Calculated properties

r2SCAN, for the best-conducting or the mean polarisation predicts that SrZn$_2$ intermetallic in P6$_3$/mmc has an energy of the first plasmon for the polarisation of highest conductivity or averaged over polarisations of 10.88 eV.
isotropic Eliashberg theory in PBEsol predicts that lanthanum cobalt germanide (LaCoGe$_3$) in I4mm has an isotropic Migdal–Eliashberg critical temperature of 0.0 K.
PBEsol, from the Fermi surface predicts that scandium tungsten carbide (ScWC$_2$) in P6$_3$/mmc has a mean intraband plasma frequency of 4.25 eV.
DFT-r2SCAN predicts that AlLiSiS$_4$ in I-4 has an average volume per atom of 21 Å3/atom.